Compound & Symmetry & Case & Method & Remark & Result \\
\hline
Sn2Si2GeC3 & Cm & - & PET-MAD-S 1.6 (machine-learned potential) & - & formation energy 0.58 eV per atom \\
monoclinic Hg$_3$Zn$_2$SeTe$_4$ & Cm, no. 8 & $\mathrm{Se_{Hg}}^{0}$ (site 2 of 3), relative to the pure elements, supercell of 30 atoms & r2SCAN meta-GGA & - & formation energy 1.49 eV \\
tetragonal BaTi$_2$Sb$_2$S & P4/mmm, no. 123 & - & DFT (PBEsol) & - & lattice constant a 4.675 Å; lattice constant c 6.494 Å \\
orthorhombic Li$_8$SiGeO$_8$ & Amm2, no. 38 & - & DFT (PBEsol) & - & energy of mixing from Li4GeO4 and Li4SiO4 in the Cmcm structure 1.459 meV/atom \\
tetragonal Hf$_5$TiN$_6$ & P4/mmm, no. 123 & - & r2SCAN meta-GGA & - & density of states within about 0.4 eV of the Fermi level 0.322 states/eV per atom \\
trirutile-type MgTa$_2$O$_6$(100) surface & - & 9.5 Å thin film & DFT (PBE) & - & mean distance to the nearest neighbour 1.932 Å; distance between the film's outermost nuclei 9.295 Å; shortest distance between two atoms 1.823 Å \\
monoclinic ordered Sn$_{0.25}$Si$_{0.25}$Ge$_{0.5}$ & Pm, no. 6 & $\mathrm{Co_{Si}}$ (site 1 of 3), 1 in every 6 substituted & DFT (PBE) & - & substitution energy 1.06 eV \\
HfZrO4 & Pban & In substituting for Hf, 1 in 4 & DFT (PBEsol) & doubtful & net spin moment of the cell 0.493 μB; largest spin moment on one atom 0.033 μB \\
rhombohedral GeSb$_2$Se$_2$Te$_2$ & R3m, no. 160 & $\mathrm{Sb_{i}}^{0}$, relative to the pure elements, supercell of 28 atoms & rVV10 & - & formation energy 2.19 eV \\
trigonal ordered Al$_{0.125}$Ga$_{0.875}$N & P3m1, no. 156 & - & MACE-MPA-0 (machine-learned potential) & - & energy of mixing from GaN and AlN in the P63mc structure -0.139 meV/atom \\
rhombohedral ordered In$_{0.5}$Ga$_{0.5}$N(11$\bar{2}$0) surface & R3m, no. 160 & 5.1 Å thin film & r2SCAN meta-GGA & - & ionization energy 5.31 eV \\
monoclinic WMoS$_2$Se$_2$ & Pm, no. 6 & two-dimensional (2D) nanosheet, 1 ML & HSE06@PBE & doubtful & ionization energy 5.30 eV \\